Simulation summary

Crystal & Symmetry & Case & Theory & Result \\
\hline
InLaSnZn & Pmmm, #47 & - & HISS+SOC & density of states within about 0.2 eV of the Fermi level 0.393 states/eV per atom \\
CuHfN$_{2}$ & I4$_{1}$/amd, #141 & - & r2SCAN+rVV10 & density of states within about 0.2 eV of the Fermi level 0.316 states/eV per atom \\
CGe$_{3}$Si$_{2}$ & Imm2, #44 & P = 20 GPa & GFN1-xTB (tight binding) & density of states within about 0.2 eV of the Fermi level 0.065 states/eV per atom \\
In$_{2}$Pt & Fm$\bar{3}$m, #225 & under +3% shear between [110] and [001] & r2SCAN+SOC & density of states within about 0.2 eV of the Fermi level 0.368 states/eV per atom; mean Fermi velocity 11.30 10⁵ m/s; energy relative to the unstrained cell 2.288 meV/atom; shear stress 1.024 GPa \\
LaRu$_{2}$Si$_{2}$Y & P4mm, #99 & - & r2SCAN meta-GGA & density of states within about 0.2 eV of the Fermi level 0.675 states/eV per atom; Drude plasma energy (mean over directions) 2.772 eV; Drude plasma energy (in the basal plane) 2.537 eV; Drude plasma energy (along c) 3.190 eV; resistivity times mean free path, ρλ (mean over directions) 19.43 10⁻¹⁶ Ω m²; resistivity times mean free path, ρλ (in the basal plane) 21.61 10⁻¹⁶ Ω m² \\
Ga$_{2}$ScYZn$_{2}$ & P$\bar{3}$m1, #164 & - & DFT-LDA & density of states within about 0.2 eV of the Fermi level 0.535 states/eV per atom \\
FeIrRhW & I$\bar{4}$m2, #119 & - & HSE06 hybrid DFT & density of states within about 0.2 eV of the Fermi level 0.405 states/eV per atom; spin polarisation near the Fermi level -27.34 %; largest spin moment on one atom 3.357 μB \\
Mo2RuRh3Si2 & I4mm & -2.4% uniaxial strain along [110] & GGA-PBEsol & density of states within about 0.2 eV of the Fermi level 0.447 states/eV per atom; energy relative to the unstrained cell 11.41 meV/atom; uniaxial stress, positive in tension -11.91 GPa \\
AlHf$_{2}$Si$_{2}$ & Immm, #71 & ε$_{biax}$ = -0.8% in the (010) plane & r2SCAN+SOC & density of states within about 0.2 eV of the Fermi level 0.372 states/eV per atom; energy relative to the unstrained cell 1.846 meV/atom; mean in-plane stress, positive in tension -2.236 GPa \\
Nb5Mo3 & P4/mmm & -1% biaxial strain in the (100) plane & HISS & density of states within about 0.2 eV of the Fermi level 0.717 states/eV per atom; energy relative to the unstrained cell 4.414 meV/atom; mean in-plane stress, positive in tension -3.960 GPa \\
AlHfPdPt & F$\bar{4}$3m, #216 & - & HSE06 hybrid DFT & density of states within about 0.2 eV of the Fermi level 0.429 states/eV per atom; mean Fermi velocity 6.042 10⁵ m/s \\
AgLaSi & I4$_{1}$md, #109 & same cell size and shape as LaZnSi & r2SCAN meta-GGA & density of states within about 0.2 eV of the Fermi level 0.654 states/eV per atom \\